amorphous indium gallium zinc oxide with an atomic ratio of In:Ga:Zn = 2:1:1, O atom (bonded to 1 In and 3 Zn at 2.00 to 2.11 Å), quenched, defect-free, sample ID 3; LAK on r2SCAN geometries (remark: such values missed their lab check; a learned potential made the glass; the sign means little, as η is near 1); ¹⁷O quadrupole coupling C_Q (eQV_zz/h): -2.46 MHz
low-density amorphous structure of InGaZnO₄ at 5.24 grams per cubic centimetre, O atom (bonded to 3 In at 2.08 to 2.26 Å), quenched, defect-free, sample ID 5; HSE06 on r2SCAN geometries (remark: such values missed their lab check; a learned potential made the glass); ¹⁷O quadrupole coupling C_Q (eQV_zz/h): -2.42 MHz
amorphous In-Ga-Zn oxide (In:Ga:Zn = 4:2:3), O atom (bonded to 2 Ga and 1 Zn at 1.81 to 1.95 Å), defect-free, quenched sample 1; HSE06 on r2SCAN geometries (remark: such values missed their lab check; a learned potential made the glass); ¹⁷O quadrupole coupling C_Q (eQV_zz/h): 4.45 MHz
am-Ga₂O₃, O atom (bonded to 3 Ga; 2.85 Å from the defect) at an O vacancy holding one H (charge -1; as H on metal; the missing O was bonded to 3 Ga; nearest metals Ga at 1.8 Å, Ga at 1.9 Å, Ga at 2.4 Å, Ga at 3.3 Å and Ga at 3.6 Å); r²SCAN (remark: such values missed their lab check; a learned potential made the glass; metals trap two of the electrons, and in HSE06 such forms are almost never as stable as charge +1); ¹⁷O quadrupole coupling C_Q (eQV_zz/h): 5.02 MHz; asymmetry parameter η of the electric field gradient tensor: 0.57
amorphous In-Zn oxide (In:Zn = 5:1), O atom (neighbours In at 2.11 Å (which has 5 O), In at 2.13 Å (6 O), In at 2.30 Å (5 O), In at 2.38 Å (6 O); 1.7 Å from the defect) at an O vacancy (charge +2; the missing O was bonded to 3 In; nearest metals In at 2.0 Å, In at 2.3 Å, In at 2.7 Å, In at 3.2 Å and In at 3.3 Å); r²SCAN (remark: such values missed their lab check; a learned potential made the glass); ¹⁷O quadrupole coupling C_Q (eQV_zz/h): -2.25 MHz; asymmetry parameter η of the electric field gradient tensor: 0.36
amorphous In-Zn oxide (In:Zn = 1:3), O atom (bonded to 1 In and 3 Zn at 1.99 to 2.11 Å), defect-free, quenched sample 2; r2SCAN with semicore states (remark: such values missed their lab check; a learned potential made the glass); ¹⁷O quadrupole coupling C_Q (eQV_zz/h): 1.54 MHz
amorphous indium gallium zinc oxide with an atomic ratio of In:Ga:Zn = 1:2:1, O atom (bonded to 2 In and 1 Ga at 1.83 to 2.09 Å), quenched, defect-free, sample ID 1; r2SCAN with semicore states (remark: such values missed their lab check; a learned potential made the glass); ¹⁷O quadrupole coupling C_Q (eQV_zz/h): 5.21 MHz
amorphous indium gallium zinc oxide with an atomic ratio of In:Ga:Zn = 5:1:3, O atom (bonded to 3 In; 1.74 Å from the defect) at interstitial H (charge +1; as a hydroxyl; nearest metals Zn at 2.4 Å, In at 2.5 Å, In at 2.8 Å, In at 3.0 Å and In at 3.1 Å); LAK on r2SCAN geometries (remark: such values missed their lab check; a learned potential made the glass); ¹⁷O quadrupole coupling C_Q (eQV_zz/h): -3.24 MHz
amorphous indium gallium zinc oxide with an atomic ratio of In:Ga:Zn = 1:3:2, O atom (bonded to 1 In, 1 Ga and 1 Zn; 3.36 Å from the defect) at interstitial H (charge -1; as H on metal; nearest metals Zn at 1.8 Å, In at 1.8 Å, Ga at 2.6 Å, Zn at 2.9 Å and Zn at 3.0 Å); HSE06 on r2SCAN geometries (remark: such values missed their lab check; a learned potential made the glass; usually not the lowest form at this charge); ¹⁷O quadrupole coupling C_Q (eQV_zz/h): 5.97 MHz
amorphous indium gallium zinc oxide with an atomic ratio of In:Ga:Zn = 3:1:2, O atom (neighbours Zn at 1.90 Å (which has 4 O), Zn at 1.92 Å (4 O), Zn at 1.93 Å (4 O), In at 2.25 Å (5 O); 2.66 Å from the defect) at interstitial H (charge -1; as H on metal; nearest metals In at 1.8 Å, Ga at 2.2 Å, Zn at 2.3 Å, In at 3.1 Å and In at 3.3 Å); LAK on r2SCAN geometries (remark: such values missed their lab check; a learned potential made the glass; usually not the lowest form at this charge); ¹⁷O quadrupole coupling C_Q (eQV_zz/h): 1.43 MHz; asymmetry parameter η of the electric field gradient tensor: 0.32
amorphous indium gallium zinc oxide with an atomic ratio of In:Ga:Zn = 3:1:1, O atom (bonded to 4 In at 2.15 to 2.30 Å), quenched, defect-free, sample ID 2; HSE06 on r2SCAN geometries (remark: such values missed their lab check; a learned potential made the glass); ¹⁷O quadrupole coupling C_Q (eQV_zz/h): 3.87 MHz
amorphous In-Zn oxide (In:Zn = 1:1), O atom (bonded to 2 In and 2 Zn; to 3 In and 1 Zn without the defect; 3.79 Å from the defect) at interstitial H (charge +1; as a hydroxyl; nearest metals Zn at 2.2 Å, Zn at 2.4 Å, Zn at 2.5 Å, In at 2.6 Å and In at 2.7 Å); r²SCAN (remark: such values missed their lab check; a learned potential made the glass; includes a lasting rearrangement of the glass; the sign means little, as η is near 1); ¹⁷O quadrupole coupling C_Q (eQV_zz/h): -1.82 MHz; asymmetry parameter η of the electric field gradient tensor: 0.96